DFT results

r2SCAN run on monoclinic Ge2SnN4 (space group Pm) finished: computed smallest direct gap = 1.540 eV
PBE run on TiTaO4 (space group Cmmm) finished: magnetic moment = 0.09 μB/atom